First-principles data

Formula; Symmetry; Case; Theory; Remark; Highest phonon wavenumber at q = 0 (without LO–TO splitting) [1/cm]
trigonal GeSi₂; P3̄m1, #164; -; DFT (PBEsol); without LO-TO splitting; 488
Al2NP; R3m; -2.4% biaxial strain in the (0001) plane; PET-OMat-S+D3(BJ) (machine-learned potential); without LO-TO splitting; 661
hexagonal tin monosulfide; P6₃mc, #186; constrained to the PbS lattice; DFT (LDA); without LO-TO splitting; 245
tetragonal Hf₂Si₂SeS; P4mm, #99; uniaxially strained by +1% along [001]; MACE-MPA-0 (machine-learned potential); without LO-TO splitting; 290